{"compound": "m-phase HfO2(001) on an amorphous SiO2 layer", "system": "interstitial H (charge +1; 6.7 Å into the amorphous SiO2 from the interface; nearest its centre are H at 0.0 Å, O at 1.0 Å and O at 2.3 Å) in a stack", "method": "PBEsol on HSE06 geometries", "remark": "atoms' shifts narrowly missed their lab check; one small model of the interface", "initial-state O 1s binding energy shift due to the defect, for a single atom 2.9 Å from the defect centre [eV]": 1.23, "initial-state Si 2p binding energy shift due to the defect, for a single atom 3.0 Å from the defect centre [eV]": 0.96, "initial-state ΔBE(O 1s) due to the defect (single atom, lower ΔBE of 2 site types 3.2 Å from defect center) [eV]": 0.64, "defect-induced O 1s BE shift without final-state effects (one atom 3.2 Å from the defect center, higher signed value of the 2 site types there) [eV]": 0.72, "defect-induced Si 2p core-level binding energy shift (initial-state approximation, mean of 2 atoms at 3.5 Å from the defect centre) [eV]": 0.77, "defect-induced O 1s core-level binding energy shift (initial-state approximation, mean of 2 atoms at 3.5 Å from the defect centre) [eV]": 1.34}
{"compound": "bare W(110) surface versus an amorphous Si3N4 surface with 4.3 NH2 per nm² and 4.3 NH per nm²", "system": "initial uptake of methoxo(methyl)bis(methylcyclopentadienyl)hafnium after the inhibitor acetic acid (100 Pa; a full layer wherever it stays), partial pressure of the precursor: 10 Pa", "method": "transition-state theory on r2SCAN+rVV10 (no better than guessing on published processes)", "remark": "this method missed its lab check on sticking probabilities; first steps on ideal surfaces, not a film's selectivity; one patch of a glass that a learned potential made; the slab has a lower form; this approach missed its lab check on selectivity; uptake on Si3N4 may be too low; uptake on W(110) is rough", "log10 uptake rate on W(110) minus log10 uptake rate on Si3N4 at 150 °C": -27.9, "log10 uptake rate on W(110) minus log10 uptake rate on Si3N4 at 250 °C": -22.5, "log10 uptake rate on W(110) minus log10 uptake rate on Si3N4 at 350 °C": -18.7}